With r2SCAN+rVV10, we obtain for Ba-doped antipolar orthorhombic Pbca HfO2 with 3.12% Ba on the cation sites and 1.56% charge-compensating O vacancies on the O sites (epitaxially strained to the (001) plane of the polar phase at -1% biaxial strain, in its own lowest-energy orientation, single Hf31BaO63 SQS) a cell volume normalised by the number of cation sites of 32.96 Å3 and a half the trace of the in-plane stress tensor (tensile positive) of -3.2 GPa.
Calculations on B3-type AlN with Yb at 25% cation-site occupancy (zero stress, one Al36Yb12N48 special quasirandom structure (SQS)) with r2SCAN+rVV10 yield a cell volume normalised by the number of cation sites of 23.64 Å3.
Calculations on gadolinium-doped AlN, hexagonal BN-like polymorph with planarity enforced, 8.33% cation-site doping (zero stress, one Al44Gd4N48 special quasirandom structure (SQS)) with r2SCAN+rVV10 yield a cell volume normalised by the number of cation sites of 20.76 Å3 and an axial ratio c/a of 1.273.
With r2SCAN+rVV10, we obtain for ZrO2:Sm (Pca2₁, 6.25% cation-site substitution, 1.56% of O sites vacant for charge balance) (zero stress, one Zr30Sm2O63 special quasirandom structure (SQS)) a cell volume normalised by the number of cation sites of 34.40 Å3 and an avg. polar displacement of anions vs. ideal fluorite lattice sites of 0.272 Å.
With r2SCAN+rVV10, we obtain for Al0.67Sc0.33N (wurtzite), Ga content 8.33% of cation sites ((0001) film, +3% biaxial strain, one Al28Sc16Ga4N48 SQS) a cell volume normalised by the number of cation sites of 23.54 Å3, an axial ratio c/a of 1.428, an average internal parameter u of 0.4148 and a half the trace of the in-plane stress tensor (tensile positive) of 7.4 GPa.
With r2SCAN+rVV10, we obtain for Al0.75Sc0.25N (wurtzite), Mg content 8.33% and Ti content 8.33% of cation sites (zero stress, one Al28Sc12Ti4Mg4N48 special quasirandom structure (SQS)) a cell volume normalised by the number of cation sites of 23.05 Å3, an axial ratio c/a of 1.522 and an average internal parameter u of 0.3966.
Calculations on cadmium-doped ZnO, hexagonal BN-like polymorph with planarity enforced, 8.33% cation-site doping (zero stress, one Zn44Cd4O48 special quasirandom structure (SQS)) with r2SCAN+rVV10 yield a cell volume normalised by the number of cation sites of 23.03 Å3 and an axial ratio c/a of 1.301.
With r2SCAN+rVV10, we obtain for wurtzite AlN with Ca on 8.33% of the cation sites and Zr on 8.33% of the cation sites (stress-free, one quasi-random Al40Ca4Zr4N48 cell) a cell volume normalised by the number of cation sites of 22.47 Å3, an axial ratio c/a of 1.574 and an average internal parameter u of 0.3866.
Calculations on Si-doped tetragonal Hf0.5Zr0.5O2 (P42/nmc) with 6.25% of the cation sites substituted (epitaxially strained to the (001) plane of the polar phase at -1% biaxial strain, in its own lowest-energy orientation, single Hf15Zr15Si2O64 SQS) with r2SCAN+rVV10 (remark: the tetragonal cell is distorted, and is tetragonal only on average) yield a cell volume normalised by the number of cation sites of 33.01 Å3 and a half the trace of the in-plane stress tensor (tensile positive) of -3.4 GPa.
With r2SCAN+rVV10, we obtain for polar orthorhombic (Pca21) ZrO2 with Gd on 6.25% of the cation sites and compensating vacancies on 1.56% of the O sites (clamped to the polar phase's (111) plane at -1% biaxial strain, in its own lowest orientation, one quasi-random Zr30Gd2O63 cell) a cell volume normalised by the number of cation sites of 34.09 Å3 and a half the trace of the in-plane stress tensor (tensile positive) of -3.0 GPa.
With r2SCAN+rVV10, we obtain for polar orthorhombic (Pca21) HfO2 with Ga on 12.5% of the cation sites and Nb on 12.5% of the cation sites (zero stress, one Hf24Ga4Nb4O64 special quasirandom structure (SQS)) a cell volume normalised by the number of cation sites of 32.67 Å3 and an avg. polar displacement of anions vs. ideal fluorite lattice sites of 0.234 Å.
Calculations on layered hexagonal (held flat) AlN with Ca on 16.7% of the cation sites and Hf on 16.7% of the cation sites (stress-free, one quasi-random Al32Ca8Hf8N48 cell) with r2SCAN+rVV10 yield a cell volume normalised by the number of cation sites of 22.99 Å3 and an axial ratio c/a of 1.263.
Calculations on polar orthorhombic (Pca21) Hf0.5Zr0.5O2 with Sc on 6.25% of the cation sites and compensating vacancies on 1.56% of the O sites (clamped to the polar phase's (001) plane at -2% biaxial strain, in its own lowest orientation, one quasi-random Hf15Zr15Sc2O63 cell) with r2SCAN+rVV10 yield a cell volume normalised by the number of cation sites of 33.39 Å3 and a half the trace of the in-plane stress tensor (tensile positive) of -1.3 GPa.
With r2SCAN+rVV10, we obtain for polar orthorhombic ZrO2 (space group Pca2₁) (+3% biaxial strain relative to the polar phase's (111) plane, lowest-energy orientation for this phase) a cell volume normalised by the number of cation sites of 35.05 Å3 and a half the trace of the in-plane stress tensor (tensile positive) of 8.2 GPa.
Calculations on GaN (wurtzite), Gd content 4.17% of cation sites (fully relaxed, one Ga46Gd2N48 SQS, uniform switching through the layered hexagonal (P6_3/mmc) structure) with r2SCAN+rVV10 (remark: 4f levels left out) yield a V/N_cation at the transition state of 22.70 Å3, a c/a (TS) of 1.415 and a calculated band gap (at the transition state) of 1.80 eV.
With r2SCAN+rVV10, we obtain for (Ga, F)-codoped ZrO2 in the antipolar Pbca structure (3.12% cation and 1.56% anion substitution, respectively) (zero stress, one Zr31GaO63F special quasirandom structure (SQS)) a cell volume normalised by the number of cation sites of 33.55 Å3.